[r2SCAN+rVV10 with HSE06 band edges] cubic MgTe2(110)/c-BN(110) interface, coincidence cell 2: barrier height for holes going from MgTe2 to BN = 2.19 eV, barrier height for electrons going from BN to MgTe2 = -1.86 eV
[r2SCAN+rVV10 with HSE06 band edges] Fm-3m MgO(100) on P-4m2 CdZnTe2(100) [zincblende (110)], fit 2: barrier height for holes going from MgO to CdZnTe2 = -1.05 eV, barrier height for electrons going from CdZnTe2 to MgO = 4.11 eV
[r2SCAN+rVV10 with HSE06 band edges] orthorhombic LaOS(111)/cubic GaAs(110) interface: barrier height for holes going from LaOS to GaAs = 0.576 eV, barrier height for electrons going from GaAs to LaOS = 1.78 eV
[r2SCAN+rVV10 with HSE06 band edges] ilmenite-type CaSnO3(01-12)/tetragonal Cs2HgO2(101) interface: barrier height for holes going from CaSnO3 to Cs2HgO2 = -0.812 eV, barrier height for electrons going from Cs2HgO2 to CaSnO3 = 0.583 eV
[r2SCAN+rVV10 with HSE06 band edges] rock-salt LuN(100)/cubic C(100) interface, coincidence cell 3: barrier height for holes going from LuN to C = 1.62 eV, barrier height for electrons going from C to LuN = -2.62 eV
[r2SCAN+rVV10 with HSE06 band edges] hexagonal CuAlO2(11-20)/rhombohedral MnTiO3(01-12) interface: barrier height for holes going from CuAlO2 to MnTiO3 = 0.431 eV, barrier height for electrons going from MnTiO3 to CuAlO2 = 0.578 eV
[r2SCAN+rVV10 with HSE06 band edges] rhombohedral RbSmO2(0001)/tetragonal SnO2(100) interface (remark: 4f levels left out): barrier height for holes going from RbSmO2 to SnO2 = 2.75 eV, barrier height for electrons going from SnO2 to RbSmO2 = 4.79 eV
[r2SCAN+rVV10 with HSE06 band edges] cubic CsF(100)/cubic PbSe(100) interface, coincidence cell 2: barrier height for holes going from CsF to PbSe = -4.47 eV, barrier height for electrons going from PbSe to CsF = 2.56 eV
[r2SCAN+rVV10 with HSE06 band edges] R-3m GeSb2Te4(0001) on P-3m1 MgAl2C2(0001): barrier height for holes going from GeSb2Te4 to MgAl2C2 = 0.264 eV, barrier height for electrons going from MgAl2C2 to GeSb2Te4 = -2.03 eV
[r2SCAN+rVV10 with HSE06 band edges] orthorhombic RuSb2(110)/hexagonal WSe2(0001) interface, coincidence cell 2: barrier height for holes going from RuSb2 to WSe2 = 0.239 eV, barrier height for electrons going from WSe2 to RuSb2 = -0.655 eV
[r2SCAN+rVV10 with HSE06 band edges] tetragonal CdGeAs2(100)/hexagonal AlN(0001)B interface, coincidence cell 2: barrier height for holes going from CdGeAs2 to AlN = 2.53 eV, barrier height for electrons going from AlN to CdGeAs2 = -2.66 eV
[r2SCAN+rVV10 with HSE06 band edges] cubic BAs(110)/tetragonal PbTiO3(100) interface: barrier height for holes going from BAs to PbTiO3 = 1.69 eV, barrier height for electrons going from PbTiO3 to BAs = 0.585 eV